Calculated properties

| Formula | Symmetry | Case | Method | Density of states within about 0.4 eV of the Fermi level [states/eV per atom] | Spin polarisation near the Fermi level [%] | Largest spin moment on one atom [μB] |
|---|---|---|---|---|---|---|
| Fe2CoNiB4 | Pm, No. 6 | m/n superlattice, m = 2, n = 2 | GGA-PBEsol | 0.596 | -38.37 | 0.884 |